With HSE, we obtain for a neutral vacancy on the ytterbium sublattice in NaCl-type YbP (32-atom supercell) a density of states within about 0.4 eV of the Fermi level of 1.002 states/eV per atom. Calculations on a neutral vacancy on the rubidium sublattice in ordered Cs₀.₅Rb₀.₅Li₂Sb (Pmm2, no. 25) (32-atom supercell) with HSE (remark: doubtful: the k-mesh, or the interpolation on it, may be too coarse) yield a computed widest gap near the Fermi level of 1.238 eV, a net spin moment of the cell of 1 μB and a largest spin moment on one atom of 0.076 μB.